crystal & method & Ta-C distance (new bond in the first product) [Å] & Ta-C Mayer bond order (new bond in the first product) & Hirshfeld charge on the Ta in the first product [e] & In-F distance (new bond in the second product) [Å] & In-F Mayer bond order (new bond in the second product) & Hirshfeld charge on the In in the second product [e] \\
\hline
the gas-phase ligand exchange TaF5 + In(CH3)3 → Ta(CH3)F4 + In(CH3)2F & ωB97X-D3(BJ) & 2.12 & 1.10 & 0.94 & 1.98 & 0.78 & 0.68 \\